DFT results

1. Ir$_2$Pt$_2$Ni$_3$Al$_7$ (P4/mmm): MACE-MPA-0 (machine-learned potential) volume 13.2 Å³ per atom
2. ordered Sn$_{1.25}$Si$_{0.75}$Pb (P3m1): r2SCAN volume 33.1 Å³ per atom
3. CuCr4AlSe8 (F-43m): PET-OMat-S (machine-learned potential) volume 20.8 Å³ per atom
4. PbCdZn$_2$Se$_4$ (P3m1): PBEsol volume 27.0 Å³ per atom